According to DFT (PBEsol), orthorhombic InGaAlP3 (No. 21) has a formation energy per atom of -0.38 eV/atom.
At the DFT (PBEsol) level, K4LiF5 (R-3m) shows a formation energy per atom of -2.69 eV/atom.
According to DFT (PBEsol), GePbCSn (R3m) has a formation energy per atom of 0.74 eV/atom.
At the MACE-MPA-0 (machine-learned potential) level, monoclinic HfZrGe2O8 (No. 3) shows a formation energy per atom of -2.62 eV/atom.
According to r2SCAN meta-GGA, tetragonal Ni8CN (No. 123) (remark: doubtful: it includes the strain energy of another functional's geometry) has a formation energy per atom of 0.15 eV/atom.
At the PBE+U level, cubic LiCr4Co3O12 (No. 204) shows a formation energy per atom of -1.81 eV/atom.
According to rSCAN, cubic MgCdGa4O8 (No. 216) (remark: doubtful: it includes the strain energy of another functional's geometry) has a formation energy per atom of -2.14 eV/atom.
At the revPBE level, cubic NbP (niobium phosphide) (No. 216) shows a formation energy per atom of -0.08 eV/atom.
According to LAK, rhombohedral HfTaCN (No. 160) (remark: doubtful: it includes the strain energy of another functional's geometry) has a formation energy per atom of -1.16 eV/atom.
According to r2SCAN meta-GGA, rhombohedral AgAu3Se2 (No. 166) has a formation energy per atom of 0.07 eV/atom.
According to DFT (PBEsol), Ti2HgN2 (P4mm) has a formation energy per atom of -0.95 eV/atom.
At the DFT (PBE) level, monoclinic yttrium oxide (No. 12) (remark: doubtful: it includes the strain energy of another functional's geometry) shows a formation energy per atom of -3.55 eV/atom. Experimentally, Y2O3 (Ia-3) has a formation enthalpy of -1906 kJ/mol (298 K).